Calculated properties

formula & symmetry & case & method & remark & result \\
\hline
GaAl$_{2}$P$_{3}$ & Imm2 & - & DFT (PBEsol) & - & cell volume per atom 20 Å^3/atom \\
Y2ClF & R3m & (11-20) surface, 5.5 Å film & DFT-LDA & doubtful: it includes the strain energy of another functional's geometry & γ$_{surf}$ 0.9 J/m^2 \\
CrFeAs & P4/nmm & (1 0 0)-oriented surface, film thickness 5.4 Å & DFT (PBEsol) & doubtful & net magnetic moment μ 1.0 μB per atom \\
β-Si$_{3}$N$_{4}$ & - & substitutional sulfur impurity at the nitrogen site (site 2 of 2), 1-in-16 replacement & DFT (PBE) & doubtful: it includes the strain energy of another functional's geometry & substitution energy E$_{sub}$ 4.9 eV \\